Computed values

Q: What does PET-OMAD-S+D3(BJ) (machine-learned potential) give for O3-sodium cobalt oxide (R$\bar{3}$m, rhombohedral) (+2.4% uniaxial strain along [1-100])?
A: The E$_{strain}$ is 4.588 meV per atom and the uniaxial stress (+ tensile, − compressive) is 7.052 GPa.

Task: estimate the GFN1-xTB (tight binding) result for Ge$_{3}$Si$_{5}$ (Cm, monoclinic) (+1% uniaxial strain along [100]).
Answer: E$_{strain}$ 0.820 meV per atom and uniaxial stress (+ tensile, − compressive) 1.173 GPa

Task: estimate the SevenNet-0 (machine-learned potential) result for CoFe$_{2}$MnB$_{2}$ (Cm, monoclinic) (+0.8% biaxial strain in the (001) plane).
Answer: E$_{strain}$ 1.098 meV per atom and mean in-plane normal stress in the tension-positive convention 2.452 GPa

Q: What does MACE-MPA-0 (machine-learned potential) give for PtZrSi (Pnma, orthorhombic) (+3% biaxial strain in the (001) plane)?
A: The E$_{strain}$ is 26.73 meV per atom and the mean in-plane normal stress in the tension-positive convention is 7.847 GPa.

Task: estimate the DFT-r2SCAN result for Cd$_{2}$ZnMgO$_{4}$ (Cmc2$_{1}$, orthorhombic) (-3.6% biaxial strain in the (010) plane).
Answer: E$_{strain}$ 13.69 meV per atom and mean in-plane normal stress in the tension-positive convention -4.170 GPa

Q: What does DFT-PBEsol give for BiScO$_{3}$ (bismuth scandate) (Pnma, orthorhombic) (+1.5% uniaxial strain along [100])?
A: The E$_{strain}$ is 1.570 meV per atom and the uniaxial stress (+ tensile, − compressive) is 2.793 GPa.

Q: What does PET-OMat-S (machine-learned potential) give for InLiTl$_{2}$Cl$_{6}$ (P$\bar{3}$m1, trigonal) (-1% uniaxial strain along [0001])?
A: The E$_{strain}$ is 0.285 meV per atom and the uniaxial stress (+ tensile, − compressive) is -0.308 GPa.

Task: estimate the rev-vdW-DF2 result for W$_{4}$SeTe$_{7}$ (P3m1, trigonal) (-2% uniaxial strain along [1-100]).
Answer: E$_{strain}$ 4.379 meV per atom and uniaxial stress (+ tensile, − compressive) -2.839 GPa

Task: estimate the GFN1-xTB (tight binding) result for Al$_{2}$Ga$_{4}$P$_{5}$Sb (Cm, monoclinic) (-1.6% biaxial strain in the (010) plane).
Answer: E$_{strain}$ 5.123 meV per atom and mean in-plane normal stress in the tension-positive convention -2.271 GPa

Task: estimate the DFT-PBEsol result for cubic perovskite barium stannate (-2.4% biaxial strain in the (110) plane).
Answer: E$_{strain}$ 17.41 meV per atom and mean in-plane normal stress in the tension-positive convention -8.337 GPa

Q: What does rVV10 give for Si$_{2}$CGe (Cm, monoclinic) (-0.5% biaxial strain in the (001) plane) (remark: doubtful)?
A: The E$_{strain}$ is -0.068 meV per atom.

Q: What does DFT-PBEsol give for Be$_{4}$TeO$_{7}$ (F$\bar{4}$3m, cubic) (-0.5% biaxial strain in the (111) plane)?
A: The E$_{strain}$ is 0.713 meV per atom and the mean in-plane normal stress in the tension-positive convention is -2.175 GPa.